With hybrid DFT (HSE06), we obtain for Ba₃Ge₄Te [I4/mcm] a calculated least direct gap of 0.99 eV.

With r2SCAN+rVV10 with independent particles and HSE06's gap, at long wavelengths, we obtain for Ruddlesden-Popper Ba₂ZrS₄ a long-wave birefringence by independent particles of 0.030 and a long-wave refractive index by independent particles of 2.52.

With r2SCAN with independent particles and HSE06's gap, we obtain for SrTiN2 [I-42d] an electronic permittivity by independent particles of 6.00, a Abbe number of 13.1, a spread of the onset of absorption between polarisations of 0.03 eV, a limiting solar efficiency of a film 500 nm thick of 0.6 % and an absorption coefficient at 589 nm of 0.00 per μm.

With DFT (r2SCAN), we obtain for Li₂GeO₃ [Pna2₁] a magnetic moment of 0.00 μB per atom.